DFT results

Task: estimate the DFT-r2SCAN result for a Ga atom (bonded to 4 O; 3.29 Å from the defect) at an O vacancy holding one H (charge +1; as H on metal; the missing O was bonded to 2 In and 1 Zn; nearest metals Zn at 1.9 Å, In at 2.1 Å, In at 2.3 Å, Ga at 3.2 Å and Ga at 3.3 Å) in a-InGaZnO₄ (cooling rate 270 K/ps) (remark: such values missed their lab check; a learned potential made the glass).
Answer: C_Q (e²qQ/h) of ⁷¹Ga 18.0 MHz and electric-field-gradient (EFG) asymmetry η 0.78